Within SCAN+rVV10, YAgSe2 (P3m1) is found to have a hole conductivity effective mass (directional harmonic mean) of 0.502 m_0.
NaMgTlF4 (I4mm) was studied in DFT-r2SCAN, where its hole conductivity effective mass (directional harmonic mean) equals 1.042 m_0.
YGaTe3 (Cmc21) was studied in r2SCAN+D3(BJ), where its hole conductivity effective mass (directional harmonic mean) equals 0.365 m_0.
Within DFT-PBEsol, KSnF3 (P21/m) (remark: doubtful) is found to have a hole conductivity effective mass (directional harmonic mean) of 2.511 m_0.
FrScTe2 (P63/mmc) was studied in rVV10, where its hole conductivity effective mass (directional harmonic mean) equals 0.350 m_0.
YLuPAsO8 (I-4m2) was studied in TASK, where its hole conductivity effective mass (directional harmonic mean) equals 3.578 m_0.
Within r2SCAN+rVV10, Mg2CdZnS4 (Amm2) is found to have a hole conductivity effective mass (directional harmonic mean) of 0.626 m_0.
Ga3AlP2Sb2 (Cmm2) was studied in r2SCAN+rVV10, where its hole conductivity effective mass (directional harmonic mean) equals 0.163 m_0.
Within DFT (LDA), AgCuAl2Te4 (I-42m) is found to have a hole conductivity effective mass (directional harmonic mean) of 0.209 m_0.
GeSb2STe3 (R3m) was studied in DFT-r2SCAN (remark: doubtful: the gap is so narrow that the bands may be inverted), where its hole conductivity effective mass (directional harmonic mean) equals 0.115 m_0.
Within mBJ, Ga2BP3 (I-4m2) is found to have a hole conductivity effective mass (directional harmonic mean) of 0.307 m_0.
Within rMGGAC, Li2InBS4 (I-4) (remark: doubtful) is found to have a hole conductivity effective mass (directional harmonic mean) of 1.140 m_0.
InSnO3 (P-31m) was studied in r2SCAN+D3(BJ), where its hole conductivity effective mass (directional harmonic mean) equals 0.820 m_0.
K4ZnBiSb (R3m) was studied in DFT-r2SCAN (remark: doubtful), where its hole conductivity effective mass (directional harmonic mean) equals 1.585 m_0.
Within r2SCAN+SOC, Be2CdZn2S5 (R3m) is found to have a hole conductivity effective mass (directional harmonic mean) of 0.768 m_0.
CsInC2S6 (R-3) was studied in DFT (LDA), where its hole conductivity effective mass (directional harmonic mean) equals 1.399 m_0.
Within PBEsol+SOC, RbKAu2SeS (Amm2) is found to have a hole conductivity effective mass (directional harmonic mean) of 0.820 m_0.
Within AM05, Ti2N2O (Cmc21) (remark: doubtful) is found to have a hole conductivity effective mass (directional harmonic mean) of 1.980 m_0.
Sc2YAlO6 (R-3) was studied in DFT-r2SCAN (remark: doubtful), where its hole conductivity effective mass (directional harmonic mean) equals 1.503 m_0.
KScS2 (P-3m1) was studied in DFT-PBEsol, where its hole conductivity effective mass (directional harmonic mean) equals 0.467 m_0, its Hill shear modulus equals 30.84 GPa, its polycrystalline Young's modulus (Hill) equals 77.28 GPa, its elastic constant C11 equals 99.20 GPa and its elastic constant C12 equals 32.75 GPa.
Within r2SCAN+rVV10, Cu2HgSiS4 (Pc) is found to have a hole conductivity effective mass (directional harmonic mean) of 0.580 m_0.
Within DFT (LDA), PbZn3Se2Te2 (Cm) (remark: doubtful) is found to have a hole conductivity effective mass (directional harmonic mean) of 0.416 m_0.
Within DFT-r2SCAN, Cs3Li3P2 (R-3m) is found to have a hole conductivity effective mass (directional harmonic mean) of 2.120 m_0.
CaLa2TiO6 (R3) was studied in DFT-r2SCAN (remark: doubtful), where its hole conductivity effective mass (directional harmonic mean) equals 1.904 m_0, its Hill shear modulus equals 52.16 GPa, its polycrystalline Young's modulus (Hill) equals 137.9 GPa, its elastic constant C11 equals 241.6 GPa and its elastic constant C12 equals 100.0 GPa.